Calculated properties

Compound	Case	Functional	Remark	Change in formation energy at +2% biaxial strain in the (001) plane (charge 0) [meV]
alpha-quartz SiO2	Mg–K complex (Mg_{Si}–K_{i}), most stable geometry for each charge state	HSE	the supercell may bias an open shell's anisotropy; depends on the cell's size; it may have changed its form; not checked against measurements	-391
4H-SiC	N–N complex (N_{i}–N_{i}), most stable geometry for each charge state	HSE	it may have changed its form; not checked against measurements	-1034